First-principles data

crystal & symmetry & method & result \\
\hline
SrSO$_4$ (strontium sulfate) & Pnma & DFT (r2SCAN) & theoretical E$_{gap}$ 6.59 eV \\
LaYIr$_2$B$_2$N$_2$ & P4mm & DFT (r2SCAN) & λ$_{dip}$ (reflectance) 520 nm; dip reflectivity R$_{dip}$ 30 % \\
ordered ZnSn$_{0.5}$Si$_{0.5}$As$_2$ & I$\bar{4}$ & hybrid DFT (HSE06) & theoretical E$_{gap}$ 1.37 eV \\
Y$_4$Ni$_3$Cu & Pmm2 & DFT (r2SCAN) & reflectance at a wavelength of 450 nm 53 %; reflectance at a wavelength of 550 nm 57 %; reflectance at a wavelength of 633 nm 57 %; reflectance at a wavelength of 650 nm 57 % \\